First-principles data

According to DFT-PBEsol, LiRuIn2 (Fm-3m) (ε_biax = +4.5% in the (110) plane, all other strains zero) has a mean distance to the nearest neighbour of 2.823 Å, a shortest distance from Li to its first shell of neighbours of 2.822 Å and a longest distance from Li to its first shell of neighbours of 2.911 Å.
According to DFT (LDA), a nanosheet of SnSeS (biaxial in-plane strain ε = +3%) has a mean distance to the nearest neighbour of 2.629 Å, a height between the outermost atoms of 3.137 Å, a shortest distance from Se to its first shell of neighbours of 2.698 Å and a longest distance from Se to its first shell of neighbours of 2.701 Å.
According to DFT-PBE, In2GaAlO6 (P-6m2) (ε_biax = -2.25% in the (0001) plane, all other strains zero) has a mean distance to the nearest neighbour of 1.959 Å, a shortest distance from Ga to its first shell of neighbours of 1.879 Å and a longest distance from Ga to its first shell of neighbours of 1.987 Å.
At the DFT-PBE level, Pb3Ge7 (Cm) (in the Sn3Ge7 lattice) shows a mean distance to the nearest neighbour of 2.545 Å and a mean distance from the Pb site to its 4 nearest neighbours of 2.816 Å.
At the DFT-PBE level, Mg4MnO5 (R-3m) (+1.6% uniaxial deformation along [0001], cell otherwise fixed) shows a mean distance to the nearest neighbour of 2.149 Å, a shortest distance from Mg to its first shell of neighbours of 2.131 Å and a longest distance from Mg to its first shell of neighbours of 2.148 Å.
At the DFT-PBEsol level, Ba2ZrTiO6 (Fm-3m) (+1.5% uniaxial deformation along [110], cell otherwise fixed) shows a mean distance to the nearest neighbour of 2.175 Å, a shortest distance from Ti to its first shell of neighbours of 1.975 Å and a longest distance from Ti to its first shell of neighbours of 1.993 Å.
According to DFT-PBEsol, InAl3N4 (P3m1) (-3.6% uniaxial strain along [0001], other dimensions held) has a mean distance to the nearest neighbour of 1.886 Å, a shortest distance from Al to its first shell of neighbours of 1.847 Å and a longest distance from Al to its first shell of neighbours of 1.920 Å.
At the PBE+D3(BJ) level, tantalum(IV) telluride (R-3m) (+3% uniaxial deformation along [11-20], cell otherwise fixed) shows a mean distance to the nearest neighbour of 2.790 Å, a shortest distance from Te to its first shell of neighbours of 2.790 Å and a longest distance from Te to its first shell of neighbours of 2.802 Å.
According to DFT-PBEsol, TiTaRuCo (Pmmm) (in the TiTaRuAl lattice) has a mean distance to the nearest neighbour of 2.680 Å and a mean distance from the Co site to its 14 nearest neighbours of 2.880 Å.
At the DFT (LDA) level, TiSi3O8 (R3m) ([0001]–[1-100] shear strain: +3.38%) shows a mean distance to the nearest neighbour of 1.622 Å, a shortest distance from Si to its first shell of neighbours of 1.598 Å and a longest distance from Si to its first shell of neighbours of 1.628 Å.
At the DFT (LDA) level, a nanosheet of zirconium nitride bromide (biaxial in-plane strain ε = -2%) shows a mean distance to the nearest neighbour of 2.301 Å, a height between the outermost atoms of 5.983 Å, a shortest distance from Br to its first shell of neighbours of 2.714 Å and a longest distance from Br to its first shell of neighbours of 2.714 Å.
According to DFT-PBE, Pt2Hg2O7 (Fd-3m) (+2% uniaxial strain along [001], other dimensions held) has a mean distance to the nearest neighbour of 2.070 Å, a shortest distance from Pt to its first shell of neighbours of 1.995 Å and a longest distance from Pt to its first shell of neighbours of 2.009 Å.
At the DFT-PBEsol level, InAl3As4 (Amm2) (in the GaAl3As4 lattice) shows a mean distance to the nearest neighbour of 2.434 Å and a mean distance from the In site to its 4 nearest neighbours of 2.550 Å.
At the DFT (LDA) level, HfVNb2N4 (P2/m) (in the HfTaNb2N4 lattice) shows a mean distance to the nearest neighbour of 2.169 Å and a mean distance from the V site to its 6 nearest neighbours of 2.146 Å.
At the r²SCAN+rVV10 level, NbWSe4 (P-6m2) (-4.5% uniaxial deformation along [1-100], cell otherwise fixed) shows a mean distance to the nearest neighbour of 2.530 Å, a shortest distance from Se to its first shell of neighbours of 2.510 Å and a longest distance from Se to its first shell of neighbours of 2.576 Å.
According to DFT-PBE, Al2PAs (P-4m2) (+4.5% shear strain between [001] and [110]) has a mean distance to the nearest neighbour of 2.410 Å, a shortest distance from As to its first shell of neighbours of 2.448 Å and a longest distance from As to its first shell of neighbours of 2.480 Å.
According to DFT-PBE, Ir2GaSb (P-6m2) ([11-20]–[1-100] shear strain: +4.5%) has a mean distance to the nearest neighbour of 2.630 Å, a shortest distance from Sb to its first shell of neighbours of 2.672 Å and a longest distance from Sb to its first shell of neighbours of 2.687 Å.
At the DFT-PBE level, PtPdSi4 (R-3m) (+3% shear strain between [1-100] and [0001]) shows a mean distance to the nearest neighbour of 2.519 Å, a shortest distance from Pt to its first shell of neighbours of 2.520 Å and a longest distance from Pt to its first shell of neighbours of 2.626 Å.
At the DFT-r2SCAN level, TiMn2NbO8 (Cmmm) (in the TiV2NbO8 lattice) shows a mean distance to the nearest neighbour of 1.939 Å and a mean distance from the Mn site to its 6 nearest neighbours of 1.951 Å.
At the DFT-PBEsol level, a nanosheet of Sc2Sb2Se3Te3 shows a mean distance to the nearest neighbour of 2.755 Å, a height between the outermost atoms of 6.852 Å, a lattice constant a of 3.990 Å, a lattice constant b of 7.118 Å and a mean distance from the Sc site to its 6 nearest neighbours of 2.819 Å.
At the DFT (LDA) level, titania (Fd-3m) (ε_biax = +2.25% in the (001) plane, all other strains zero) shows a mean distance to the nearest neighbour of 1.822 Å, a shortest distance from O to its first shell of neighbours of 1.822 Å and a longest distance from O to its first shell of neighbours of 1.822 Å.
According to DFT-r2SCAN, HfZrN (Cmmm) (+2% uniaxial deformation along [010], cell otherwise fixed) has a mean distance to the nearest neighbour of 2.252 Å, a shortest distance from N to its first shell of neighbours of 2.234 Å and a longest distance from N to its first shell of neighbours of 2.317 Å.
According to DFT-PBEsol, GaScAl2O6 (R3) (ε_biax = -2.25% in the (0001) plane, all other strains zero) has a mean distance to the nearest neighbour of 1.883 Å, a shortest distance from Al to its first shell of neighbours of 1.854 Å and a longest distance from Al to its first shell of neighbours of 1.975 Å.
According to DFT-PBE, Sr2MnCoO6 (Fm-3m) (-2.4% uniaxial strain along [110], other dimensions held) has a mean distance to the nearest neighbour of 2.054 Å, a shortest distance from O to its first shell of neighbours of 1.900 Å and a longest distance from O to its first shell of neighbours of 1.931 Å.
According to DFT-PBEsol, Ni4SiPd3 (Pm) (in the Ni4SiGe3 lattice) has a mean distance to the nearest neighbour of 2.337 Å and a mean distance from the Pd site to its first shell of neighbours of 2.529 Å.
At the DFT-PBE level, Sn3GeSi2N8 (Pm) (ε_biax = +1.5% in the (100) plane, all other strains zero) shows a mean distance to the nearest neighbour of 1.866 Å, a shortest distance from Sn to its first shell of neighbours of 1.997 Å and a longest distance from Sn to its first shell of neighbours of 2.158 Å.
According to DFT-r2SCAN, a nanosheet of InGaSSe (biaxial in-plane strain ε = +1%) has a mean distance to the nearest neighbour of 2.512 Å, a height between the outermost atoms of 4.958 Å, a shortest distance from Ga to its first shell of neighbours of 2.419 Å and a longest distance from Ga to its first shell of neighbours of 2.624 Å.
At the DFT-PBE level, Sc2InAlN4 (C2/m) ([100]–[010] shear strain: +3%) shows a mean distance to the nearest neighbour of 2.156 Å, a shortest distance from Sc to its first shell of neighbours of 2.165 Å and a longest distance from Sc to its first shell of neighbours of 2.333 Å.
According to DFT-PBE, Na5LiS6 (Amm2) (-2.25% biaxial strain in the (001) plane, other dimensions held) has a mean distance to the nearest neighbour of 2.486 Å, a shortest distance from Li to its first shell of neighbours of 2.760 Å and a longest distance from Li to its first shell of neighbours of 2.777 Å.
According to DFT-PBE, manganese silicon nitride (Pna21) ([100]–[001] shear strain: +3%) has a mean distance to the nearest neighbour of 1.835 Å, a shortest distance from Mn to its first shell of neighbours of 2.072 Å and a longest distance from Mn to its first shell of neighbours of 2.117 Å.
At the DFT (LDA) level, Pb2ZrSnO6 (R3m) (ε_biax = +1.6% in the (0001) plane, all other strains zero) shows a mean distance to the nearest neighbour of 2.117 Å, a shortest distance from Pb to its first shell of neighbours of 2.418 Å and a longest distance from Pb to its first shell of neighbours of 2.450 Å.
At the DFT-PBEsol level, BaPd5 (P6/mmm) (in the CaPd5 lattice) shows a mean distance to the nearest neighbour of 2.709 Å and a mean distance from the Ba site to its 18 nearest neighbours of 3.294 Å.